Simulation summary

| compound | system | functional | remark | result |
|---|---|---|---|---|
| dissociation of adsorbed BHI into adsorbed BH and I on Mo(321) | - | harmonic transition-state theory on optB88-vdW//rev-vdW-DF2 | the same calculation in rev-vdW-DF2 missed its lab check on barriers | log10 of the forward rate constant in s⁻¹ (200 °C) 12.5; log10 of the forward rate constant in s⁻¹ (300 °C) 12.5; log10 of the forward rate constant in s⁻¹ (400 °C) 12.5; log10 of the backward rate constant in s⁻¹ (300 °C, per site at unit coverages) -1.4 |
| a free-standing (110) film of 6 cation layers cut from tetragonal (P42/nmc) ZrO2 | indexed on a 3.6 × 3.6 × 5.2 Å cell, with 1 HCl taken up on each face per 26 Å² cell | r2SCAN on r2SCAN+rVV10 geometries | not checked against measurements | energy of the crystal that it was cut from relative to the bulk monoclinic (P21/c) phase 79.8 meV per cation |
| amorphous In-Ga mixed oxide with a molar In-to-Ga ratio of 1:2 | O atom (neighbours Ga at 1.82 Å (which has 4 O), Ga at 1.83 Å (4 O), In at 2.20 Å (4 O); 3.16 Å from the defect) at an O vacancy (charge +1; the missing O was bonded to 1 In and 2 Ga; nearest metals In at 2.1 Å, Ga at 2.3 Å, Ga at 2.4 Å, In at 3.1 Å and Ga at 3.5 Å) | DFT (r2SCAN) | a learned potential made the glass; this form is never the stable one in HSE06 | net s spin on the atom (in its PAW sphere) 0.008 electrons; net p spin on the atom (in its PAW sphere) 0.044 electrons |
| amorphous In-Ga-Zn oxide (In:Ga:Zn = 1:2:1) | O atom (neighbours Ga at 1.84 Å (which has 4 O), Zn at 1.92 Å (4 O), In at 2.06 Å (5 O); 2.42 Å from the defect) at interstitial H (charge 0; as H on metal; nearest metals Zn at 1.8 Å, Ga at 2.5 Å, Ga at 2.9 Å, Ga at 3.0 Å and Ga at 3.1 Å) | HSE06 on r2SCAN geometries | a learned potential made the glass; this form is never the stable one in HSE06 | isotropic ¹⁷O hyperfine coupling -36.6 MHz; principal ¹⁷O hyperfine value (smallest in size) -25.6 MHz; principal ¹⁷O hyperfine value (middle in size) -25.9 MHz; principal ¹⁷O hyperfine value (largest in size) -58.3 MHz |